Computed values

bare RuAl (110) substrate, surface Ru atom (bonded to 6 Al and 4 Ru, and to 2 C and Ru of the adsorbate; 0.2 Å above the adsorbate-free surface's top heavy atom) beside reacted Ru(EtCp)2 (split into C14H17Ru (on Al and Ru) and H (on Ru)), adsorption density 1.00 nm⁻²
functional: r2SCAN+rVV10
remark: other products may be lower
minimum Ru–Al bond length: 2.58 angstrom
longest Ru–Al bond length: 2.75 angstrom
minimum bond distance r_min(Ru–Ru): 2.96 angstrom
largest bonded Ru–Ru distance: 3.14 angstrom
closest Ru–C contact distance to the adsorbate: 2.12 angstrom
max. Ru-C bond length (substrate-adsorbate): 2.33 angstrom